DFT results

LiGdO2 (lithium gadolinium oxide) (Pnma) by DFT-r2SCAN → formation energy per atom -3.07 eV atom⁻¹
Cr2TiTe4 (chromium titanium telluride) (C2/m) by r2SCAN+rVV10 → formation energy per atom -0.61 eV atom⁻¹
Ga2SbAs (I-42d) by Boltzmann equation in r2SCAN+rVV10 → relative coherence contribution to the lattice thermal conductivity at 300 K (BTE, r2SCAN) 1.00 %, κ_L,max/κ_L,min at 300 K (r2SCAN, BTE) 1.14, smallest principal value of the lattice thermal conductivity tensor at 300 K from the Boltzmann transport equation with r²SCAN 19.90 W/mK, average phonon linewidth-to-frequency ratio at 300 K from the Boltzmann transport equation with r2SCAN 0.50 %, average κ_lat (r2SCAN+vdW, 300 K) 21.7 W/mK
Sc2SnO5 (Amm2) by DD-r2SCANH with spin-orbit coupling → energy by which the lowest direct gap exceeds the band gap with the DD-r2SCANH functional 0.02 eV
Lu2(CN2)3 (R-3c) by DFT-r2SCAN → formation energy per atom -0.92 eV atom⁻¹
Cd2ZnO3 (cadmium zinc oxide) (Imm2) by DFT-r2SCAN → calculated band-gap energy 0.23 eV
W3Al2Si4 (C2) by DFT-r2SCAN → shear modulus μ 155 GPa, elastic modulus 376 GPa
La3Ni2Ge2 (lanthanum nickel germanide) (Immm), gap: HSE06, wavelength: 365, period: 100, width: 30, height: 150 by PBEsol, with independent particles → real part of the film's complex refractive index at 365 nm 2.18, imaginary refractive index k of the film at 365 nm 2.36
SrZr(BO3)2 (R-3) by DFT-r2SCAN → magnetization M 0.00 μB/atom
AgGa5S8 (silver gallium sulfide) (P-42m) by DD-RSH-CAM with spin-orbit coupling → calculated band-gap energy 2.89 eV
SrPbGeO5 (P-1) by DFT-r2SCAN → shear modulus μ 37 GPa, elastic modulus 97 GPa
GaGeTe3 (P-31m) by r2SCAN+rVV10 → cell volume per atom 29.9 A^3/atom
MgSb2Te4 (R-3m) by DFT-r2SCAN → formation energy per atom -0.37 eV atom⁻¹
ZnV3O7 (Pnma) by r2SCAN+U → calculated density 4.09 g cm⁻³, signed distance to the hull of all other phases (positive above) 40 meV per atom
Ca-Bi compound Ca2Bi (I4/mmm) by r2SCAN+rVV10 → calculated density 4.91 g cm⁻³, signed distance to the hull of all other phases (positive above) -6 meV per atom, E_coh 3.26 eV atom⁻¹
Ag2HgO2 (silver mercury oxide) (P43212) by DFT-r2SCAN → calculated density 9.19 g cm⁻³, signed distance to the hull of all other phases (positive above) -19 meV per atom, E_coh 2.65 eV atom⁻¹
CuMn2Te4 (copper manganese telluride) (Fd-3m) by DFT-r2SCAN → width of the photon-energy range with indefinite permittivity 0.00 eV, C* 9, L* 65, color coordinate a* 9, CIE b* -2, smallest principal plasma frequency ħω_p 3.16 eV
V-Cr compound V5Cr (Cmmm) by r2SCAN+rVV10 → calculated density 6.58 g cm⁻³, signed distance to the hull of all other phases (positive above) 14 meV per atom, E_coh 4.72 eV atom⁻¹, DOS(E_F) 1.26 per eV per atom
BiIn3Te2 (P3m1) by r2SCAN+rVV10 → calculated density 6.12 g cm⁻³, signed distance to the hull of all other phases (positive above) 48 meV per atom, E_coh 2.84 eV atom⁻¹
Ti2NbZn (I4/mmm), (101) surface by r2SCAN+rVV10 → surface energy 2.31 J m⁻²
NaGe3SbTe5 (R3m) by DFT-HSE06 → calculated band-gap energy 1.12 eV
CaAgVO4 (calcium silver vanadium oxide) (Pnma) by DFT-r2SCAN → formation energy per atom -2.41 eV atom⁻¹
AgCd2AlTe4 (silver cadmium aluminum telluride) (I-42m) by G0W0@r2SCAN, with spin-orbit coupling where it matters, averaged at 300 K, over all directions → G0W0 avg. electron mass m* 0.125 m_e
Sr3Bi2V3O14 (strontium bismuth vanadium oxide) (P-1) by DFT-r2SCAN → magnetization M 0.00 μB/atom